First-principles data

| Formula | Symmetry | Method | Remark | Net magnetic moment [μB/atom] |
|---|---|---|---|---|
| Fe3Al2Si4 | Cmcm | r2SCAN | - | 0.00 |
| Mg4NiO5 | Fdd2 | r2SCAN | - | 0.00 |
| CoSc2O4 | Fd-3m | r2SCAN+U+rVV10 | - | 0.00 |
| MgYbSi | Pnma | r2SCAN | - | 0.00 |
| Ti5ScN3 | P2/m | r2SCAN | the magnetic order is undecided | 0.02 |
| Sc4GeS2 | Cmcm | r2SCAN+rVV10 | - | 0.00 |
| Co7Ge2 | C2/m | r2SCAN | - | 1.20 |
| barium aluminate | P6322 | r2SCAN+rVV10 | - | 0.00 |
| InAgTeS | I212121 | HSEsol | - | 0.00 |
| W4Ti2ScC7 | R-3m | r2SCAN | - | 0.00 |
| Si5P3H | R3m | r2SCAN | - | 0.00 |
| InMo5B5 | I-4m2 | r2SCAN | - | 0.00 |
| Al2N3H3 | Cmc21 | r2SCAN | - | 0.00 |
| Al6GaSb7 | I-4m2 | r2SCAN+rVV10 | - | 0.00 |
| HfRbAsS | P21/c | r2SCAN | - | 0.00 |
| TaLa2NaO6 | P21/c | HSE06 | - | 0.00 |